At the rev-vdW-DF2 level, the band of the Ge-Cl stretch of Cl bonded to Ge (one mode per cell) at the reacting site before the step Cl* + H* → HCl(g) (at the two atoms of one dimer (Ge-Cl and Ge-H)) on otherwise uncovered (001) face of silicon in its 2×1 reconstruction (simulation cell of 2.4 nm²) (remark: not checked against measurements) shows a surface-normal component of the infrared intensity per cell of 15 km/mol.
At the r2SCAN+rVV10 level, the band of the antisymmetric Mo-F stretch of F bonded to Mo (2 modes per cell) at the reacting site after the step N-MoF5* + N2H4 → N-MoF4(NHNH2)* + HF (earlier: MoF6 binds at N-H and loses F as HF; one surface proton had also moved) on β-Si3N4(0001) with 6.0 NH2 and 6.0 NH per nm² (1.5 nm² cell) (remark: not checked against measurements; the product may have lower forms; less sure, as it couples to atoms that were held) shows a surface-normal component of the infrared intensity per cell of 97 km/mol.
At the PBEsol level, the band of the Si-O stretch of O bonded to Hf and Si (mixed with the symmetric Hf-O stretch of O bonded to Hf and Si; motion of the slab's own bonds; the highest in wavenumber of 3 such; one mode per cell) at the reacting site after the step O-H* + (O)2HfCl2* → (O)3HfCl* + HCl (earlier: HfCl4 binds at O-H and loses Cl as HCl, then the grafted group loses Cl as HCl to another O-H) on amorphous SiO2 with 4.1 OH per nm² (1.5 nm² cell) (remark: not checked against measurements; one small patch, and a learned potential made the glass; the product may have lower forms; rough, from few k-points) shows an absolute IR intensity A per cell (E ∥ surface, both directions summed) of 100 km/mol.